{"formula": "Li1 O1 P1 Sr2", "sg": "P4/mmm", "xc": "SG4", "modulus of rigidity (Hill average) [GPa]": 45.48, "polycrystalline Young's modulus (Hill) [GPa]": 108.8, "elastic stiffness constant C11 [GPa]": 140.0, "elastic stiffness constant C12 [GPa]": 29.11, "elastic stiffness constant C13 [GPa]": 25.82, "elastic stiffness constant C33 [GPa]": 101.7}
{"formula": "MgZn5CdS7", "sg": "Cm", "xc": "MACE-MPA-0 (machine-learned potential)", "modulus of rigidity (Hill average) [GPa]": 26.22, "polycrystalline Young's modulus (Hill) [GPa]": 69.31, "ν_VRH": 0.322, "longitudinal sound velocity v_l (polycrystalline) [km/s]": 5.113, "isotropic aggregate V_S [km/s]": 2.621, "Debye temperature from elastic wave velocities [K]": 314.9}
{"formula": "LaIrC2", "sg": "Cmcm", "xc": "PET-OMat-S (machine-learned potential)", "modulus of rigidity (Hill average) [GPa]": 74.64, "polycrystalline Young's modulus (Hill) [GPa]": 193.4, "ν_VRH": 0.295, "longitudinal sound velocity v_l (polycrystalline) [km/s]": 5.051, "isotropic aggregate V_S [km/s]": 2.722, "Debye temperature from elastic wave velocities [K]": 369.8}
{"formula": "Al5P2Sb3", "sg": "I-4m2", "xc": "PET-OMat-S+D3(BJ) (machine-learned potential)", "modulus of rigidity (Hill average) [GPa]": 33.02, "polycrystalline Young's modulus (Hill) [GPa]": 84.68, "elastic stiffness constant C11 [GPa]": 116.3, "elastic stiffness constant C12 [GPa]": 29.23, "elastic stiffness constant C13 [GPa]": 49.96, "elastic stiffness constant C33 [GPa]": 92.74}
{"formula": "Al7 P2 Sb5", "sg": "R3m", "xc": "PBEsol", "modulus of rigidity (Hill average) [GPa]": 31.82, "polycrystalline Young's modulus (Hill) [GPa]": 81.06, "elastic stiffness constant C11 [GPa]": 106.2, "elastic stiffness constant C12 [GPa]": 37.25, "elastic stiffness constant C13 [GPa]": 32.91}
{"formula": "Pd5In", "sg": "P-62m", "xc": "MACE-MPA-0 (machine-learned potential)", "modulus of rigidity (Hill average) [GPa]": 43.47, "polycrystalline Young's modulus (Hill) [GPa]": 118.4, "elastic stiffness constant C11 [GPa]": 200.8, "elastic stiffness constant C12 [GPa]": 124.2, "elastic stiffness constant C13 [GPa]": 97.48, "elastic stiffness constant C33 [GPa]": 242.1}
{"formula": "Al1 Cd2 Cu1 Se4", "sg": "I-42m", "xc": "PET-OMat-S (machine-learned potential)", "modulus of rigidity (Hill average) [GPa]": 20.06, "polycrystalline Young's modulus (Hill) [GPa]": 53.32, "elastic stiffness constant C11 [GPa]": 68.16, "elastic stiffness constant C12 [GPa]": 42.01, "elastic stiffness constant C13 [GPa]": 44.33, "elastic stiffness constant C33 [GPa]": 70.20}
{"formula": "Rb2HgBr3Cl", "sg": "Cm", "xc": "PBEsol", "modulus of rigidity (Hill average) [GPa]": 6.58, "polycrystalline Young's modulus (Hill) [GPa]": 17.62, "ν_VRH": 0.339, "longitudinal sound velocity v_l (polycrystalline) [km/s]": 2.455, "isotropic aggregate V_S [km/s]": 1.212}
{"formula": "Ag1 Cd1 Cu1 S4 Sn1", "sg": "I-4", "xc": "MACE-MPA-0 (machine-learned potential)", "modulus of rigidity (Hill average) [GPa]": 17.08, "polycrystalline Young's modulus (Hill) [GPa]": 46.36, "ω_max(Γ) of the simulation cell [cm-1]": 308.1, "alloy formation enthalpy from the I-42m parent compounds Cu2CdSnS4 and Ag2CdSnS4 [meV per atom]": -1.232, "ν_VRH": 0.357, "longitudinal sound velocity v_l (polycrystalline) [km/s]": 4.045}
{"formula": "MgCdSSe", "sg": "P63mc", "xc": "PET-OMat-S (machine-learned potential)", "modulus of rigidity (Hill average) [GPa]": 16.72, "polycrystalline Young's modulus (Hill) [GPa]": 44.94, "elastic stiffness constant C11 [GPa]": 71.07, "elastic stiffness constant C12 [GPa]": 39.71, "elastic stiffness constant C13 [GPa]": 32.38, "elastic stiffness constant C33 [GPa]": 81.97}
{"formula": "O4 Pd1 Te1", "sg": "C2/c", "xc": "PET-OMAD-S (machine-learned potential)", "modulus of rigidity (Hill average) [GPa]": 21.38, "polycrystalline Young's modulus (Hill) [GPa]": 53.23, "ν_VRH": 0.245, "longitudinal sound velocity v_l (polycrystalline) [km/s]": 3.555, "isotropic aggregate V_S [km/s]": 2.066, "Debye temperature from elastic wave velocities [K]": 268.2}
{"formula": "Ag1 S1 Te1", "sg": "P1", "xc": "PET-OMat-S (machine-learned potential)", "modulus of rigidity (Hill average) [GPa]": 9.07, "polycrystalline Young's modulus (Hill) [GPa]": 24.21, "ω_max(Γ) of the simulation cell [cm-1]": 481.1, "ν_VRH": 0.335, "longitudinal sound velocity v_l (polycrystalline) [km/s]": 2.603, "isotropic aggregate V_S [km/s]": 1.296}
{"formula": "Ca1 Cu1 N1", "sg": "P4_2/mmc", "xc": "MACE-MPA-0 (machine-learned potential)", "modulus of rigidity (Hill average) [GPa]": 46.45, "polycrystalline Young's modulus (Hill) [GPa]": 117.2, "elastic stiffness constant C11 [GPa]": 207.8, "elastic stiffness constant C12 [GPa]": 46.19, "elastic stiffness constant C13 [GPa]": 37.11, "elastic stiffness constant C33 [GPa]": 113.8}
{"formula": "AgCuAl2O4", "sg": "P-6m2", "xc": "PBEsol", "modulus of rigidity (Hill average) [GPa]": 70.60, "polycrystalline Young's modulus (Hill) [GPa]": 187.0, "elastic stiffness constant C11 [GPa]": 302.9, "elastic stiffness constant C12 [GPa]": 82.78, "elastic stiffness constant C13 [GPa]": 83.99}
{"formula": "Mo3 N4 W1", "sg": "Pmm2", "xc": "MACE-MPA-0 (machine-learned potential)", "modulus of rigidity (Hill average) [GPa]": 205.0, "polycrystalline Young's modulus (Hill) [GPa]": 530.1, "ν_VRH": 0.293, "longitudinal sound velocity v_l (polycrystalline) [km/s]": 7.948, "isotropic aggregate V_S [km/s]": 4.303, "Debye temperature from elastic wave velocities [K]": 666.0}
{"formula": "Cd1 Mg3 O4", "sg": "P-4m2", "xc": "PET-OMat-S (machine-learned potential)", "modulus of rigidity (Hill average) [GPa]": 38.98, "polycrystalline Young's modulus (Hill) [GPa]": 104.3, "elastic stiffness constant C11 [GPa]": 176.2, "elastic stiffness constant C12 [GPa]": 48.64, "elastic stiffness constant C13 [GPa]": 96.38, "elastic stiffness constant C33 [GPa]": 132.8}
{"formula": "In4AlGaN4Sb2", "sg": "P1", "xc": "MACE-MPA-0 (machine-learned potential)", "modulus of rigidity (Hill average) [GPa]": 30.22, "polycrystalline Young's modulus (Hill) [GPa]": 81.00, "ν_VRH": 0.340, "longitudinal sound velocity v_l (polycrystalline) [km/s]": 4.419, "isotropic aggregate V_S [km/s]": 2.175, "Debye temperature from elastic wave velocities [K]": 274.8}
{"formula": "Hf1 O7 Si2 V1", "sg": "C2", "xc": "PBEsol", "modulus of rigidity (Hill average) [GPa]": 67.82, "polycrystalline Young's modulus (Hill) [GPa]": 178.4, "max. atomic spin moment m_s [μB]": 2.284, "ν_VRH": 0.315, "longitudinal sound velocity v_l (polycrystalline) [km/s]": 6.936, "isotropic aggregate V_S [km/s]": 3.605}
{"formula": "O2 S1 Sc2", "sg": "P-3m1", "xc": "PET-OMAD-S (machine-learned potential)", "modulus of rigidity (Hill average) [GPa]": 75.28, "polycrystalline Young's modulus (Hill) [GPa]": 192.2, "elastic stiffness constant C11 [GPa]": 237.0, "elastic stiffness constant C12 [GPa]": 105.2, "elastic stiffness constant C13 [GPa]": 93.65, "elastic stiffness constant C33 [GPa]": 231.3}
{"formula": "C2 Li1 N3", "sg": "Cmcm", "xc": "MACE-MPA-0+D3(BJ) (machine-learned potential)", "modulus of rigidity (Hill average) [GPa]": 18.05, "polycrystalline Young's modulus (Hill) [GPa]": 45.84, "ν_VRH": 0.270}
{"formula": "Br6 Cs1 Mg1 Sb1", "sg": "P312", "xc": "PBEsol", "modulus of rigidity (Hill average) [GPa]": 4.75, "polycrystalline Young's modulus (Hill) [GPa]": 12.75, "elastic stiffness constant C11 [GPa]": 23.74, "elastic stiffness constant C12 [GPa]": 12.59, "elastic stiffness constant C13 [GPa]": 9.69}
{"formula": "Al3 V2 Zn3", "sg": "C222", "xc": "MACE-MPA-0 (machine-learned potential)", "modulus of rigidity (Hill average) [GPa]": 49.66, "polycrystalline Young's modulus (Hill) [GPa]": 130.0, "ω_max(Γ) of the simulation cell [cm-1]": 319.4, "ν_VRH": 0.309, "longitudinal sound velocity v_l (polycrystalline) [km/s]": 5.704, "isotropic aggregate V_S [km/s]": 2.997}
{"formula": "Ba1 Cu2 In1", "sg": "R3m", "xc": "SevenNet-l3i5 (machine-learned potential)", "modulus of rigidity (Hill average) [GPa]": 14.37, "polycrystalline Young's modulus (Hill) [GPa]": 38.85, "elastic stiffness constant C11 [GPa]": 76.05, "elastic stiffness constant C12 [GPa]": 36.30, "elastic stiffness constant C13 [GPa]": 26.01, "elastic stiffness constant C33 [GPa]": 68.17}
{"formula": "Heusler HfRu2Sn", "sg": "Fm-3m", "xc": "PET-OMAD-S (machine-learned potential)", "modulus of rigidity (Hill average) [GPa]": 120.6, "polycrystalline Young's modulus (Hill) [GPa]": 302.6, "elastic stiffness constant C11 [GPa]": 368.1, "elastic stiffness constant C12 [GPa]": 124.0, "elastic stiffness constant C44 [GPa]": 119.7, "ν_VRH": 0.254}